Calculated properties

formula  space group  theory  remark  energy of mixing from Hf3Co2Si3 and Hf3Ni2Si3 in the Cmcm structure [meV/atom]
Hf6CoNi3Si6  Cm, monoclinic  DFT (LDA)  doubtful: it includes the strain energy of another functional's geometry  1.806